Simulation summary

1. monoclinic gallium(III) oxide, sulfur–carbon defect pair (S(O)–C(O)), charge +1, spin 1/2, on the O site with 3 Ga at a mean 1.91 Å and the O site with 3 Ga at a mean 1.91 Å, about C1 symmetry, nucleus: Ga with 3 O at 1.82 to 1.88 Å and 1 C at 1.94 Å, 1.94 Å from the atom with the most spin: DD-PBE0 on HSE06 geometries (remark: this charge is never the stable one; the isotropic part lacks core polarization) Fermi contact term for ⁶⁹Ga -47.8 MHz, axial hyperfine coupling constant b of ⁶⁹Ga (with A∥ = a + 2b) 7.15 MHz
2. hexagonal gallium nitride, iron–calcium defect pair (Fe(Ga)–Ca(Ga)), charge -1, spin 5/2, about Cs symmetry, nucleus: Ga with 4 N at 1.94 to 1.95 Å, 3.15 Å from the atom with the most spin, mean of 2 alike: DD-PBE0 on HSE06 geometries (remark: the isotropic part lacks core polarization) Fermi contact term for ⁶⁹Ga 7.00 MHz, axial hyperfine coupling constant b of ⁶⁹Ga (with A∥ = a + 2b) 0.90 MHz
3. cubic gallium arsenide, vacancy–silicon defect pair (Vac(As)–Si(As)), charge -1, spin 1/2, about C1 symmetry, nucleus: Ga with 3 As at 2.48 to 2.49 Å, with the most spin: PBEsol on HSE06 geometries (remark: this charge is never the stable one; the isotropic part lacks core polarization) Fermi contact term for ⁶⁹Ga 1770 MHz, axial hyperfine coupling constant b of ⁶⁹Ga (with A∥ = a + 2b) 55.3 MHz
4. cubic gallium phosphide, gold-for-gallium substitution, charge +1, spin 3/2, about Td symmetry, nucleus: Ga with 4 P at 2.35 to 2.37 Å, 3.85 Å from the atom with the most spin, mean of 12 alike: DFT-HSE06 (remark: the ground state is unsure; the isotropic part lacks core polarization) Fermi contact term for ⁶⁹Ga -8.89 MHz, axial hyperfine coupling constant b of ⁶⁹Ga (with A∥ = a + 2b) 1.83 MHz